DFT results

PBEsol on r2SCAN+rVV10 geometries run on T-phase (P42/nmc) ZrO₂ (101) film with 6 layers of metal ions and vacuum on both sides, orientation referred to a 3.6 × 3.6 × 5.2 Å cell, 1×2 in-plane repeat, clean slab, 1 Si replacing Zr per 91 Å² lateral cell, dopants in the central slab layers (remark: not checked against measurements) finished: Si substitution energy referenced to α-cristobalite (taken up) and monoclinic ZrO₂ (given off) = 0.788 eV per Si, abs. change in face-to-face E_vac offset (doped vs. undoped) = 0.01 eV